Calculated properties

| formula | case | functional | remark | result |
|---|---|---|---|---|
| amorphous In$_2$O$_3$ | In atom (bonded to 6 O; 3.53 Å from the defect) at an O vacancy (charge 0; the missing O was bonded to 4 In; nearest metals In at 2.0 Å, In at 2.2 Å, In at 2.5 Å, In at 2.5 Å and In at 3.4 Å) | LAK on r²SCAN geometries | such values missed their lab check, which had only other elements; a learned potential made the glass; it may ionize in a larger cell | C_Q(¹¹⁵In) -196 MHz |
| amorphous In-Ga oxide (In:Ga = 2:1) | In atom (bonded to 6 O; 2.78 Å from the defect) at interstitial H (charge +1; as a hydroxyl; nearest metals Ga at 2.4 Å, Ga at 2.4 Å, Ga at 2.4 Å, In at 2.8 Å and In at 2.9 Å) | r²SCAN | such values missed their lab check, which had only other elements; a learned potential made the glass | C_Q(¹¹⁵In) -176 MHz; η (EFG) 0.29 |
| amorphous InGaZnO_x (In/Ga/Zn molar ratio 3/1/1) | In atom (with a share of the trapped electrons; neighbours O at 2.17, 2.22, 2.26, 2.29 and 2.34 Å; nearest metal In at 2.86 Å; 1.82 Å from the defect) at an O vacancy with one H 2.8 Å away (charge -1; as H on metal; the missing O was bonded to 3 In; the metals nearest to the vacant site are In at 1.6 Å, In at 1.8 Å, In at 2.3 Å, In at 3.2 Å and Ga at 3.6 Å) | LAK on r²SCAN geometries | such values missed their lab check, which had only other elements; a learned potential made the glass; it may ionize in a larger cell; metals trap two of the electrons, and in HSE06 such forms are almost never as stable as charge +1 | C_Q(¹¹⁵In) 187 MHz; η (EFG) 0.49 |
| amorphous In-Zn oxide (In:Zn = 2:1) | In atom (bonded to 6 O at 2.12 to 2.25 Å), defect-free, quenched sample 8 | LAK on r²SCAN geometries | such values missed their lab check, which had only other elements; a learned potential made the glass | C_Q(¹¹⁵In) 118 MHz |
| amorphous InGaZnO_x (In/Ga/Zn molar ratio 3/2/1) | In atom (bonded to 4 O at 2.04 to 2.13 Å), defect-free, melt-quenched sample 5 | r²SCAN with semicore states | such values missed their lab check, which had only other elements; a learned potential made the glass | C_Q(¹¹⁵In) 286 MHz |
| amorphous In-Zn oxide (In:Zn = 5:1) | In atom (bonded to 6 O; 3.55 Å from the defect) at an O vacancy (charge +2; the missing O was bonded to 3 In; nearest metals In at 2.3 Å, In at 2.5 Å, In at 3.0 Å, In at 3.6 Å and In at 3.7 Å) | r²SCAN | such values missed their lab check, which had only other elements; a learned potential made the glass; includes a lasting rearrangement of the glass; the sign means little, as η is near 1 | C_Q(¹¹⁵In) -169 MHz; η (EFG) 0.96 |
| amorphous InGaZnO_x (In/Ga/Zn molar ratio 2/1/1) | In atom (bonded to 5 O; 3.30 Å from the defect) at an O vacancy holding one H (charge -1; as H on metal; the missing O was bonded to 1 In, 1 Ga and 1 Zn; nearest metals Ga at 1.5 Å, In at 1.8 Å, Zn at 2.1 Å, In at 3.6 Å and In at 3.6 Å) | HSE06 on r²SCAN geometries | such values missed their lab check, which had only other elements; a learned potential made the glass; it may ionize in a larger cell; metals trap two of the electrons, and in HSE06 such forms are almost never as stable as charge +1 | C_Q(¹¹⁵In) 256 MHz |
| amorphous In-Zn oxide (In:Zn = 1:3) | In atom (bonded to 6 O; 3.37 Å from the defect) at interstitial H (charge +1; as a hydroxyl; nearest metals Zn at 2.2 Å, Zn at 2.3 Å, Zn at 2.5 Å, Zn at 2.7 Å and Zn at 2.7 Å) | r²SCAN | such values missed their lab check, which had only other elements; a learned potential made the glass | C_Q(¹¹⁵In) -78 MHz; η (EFG) 0.43 |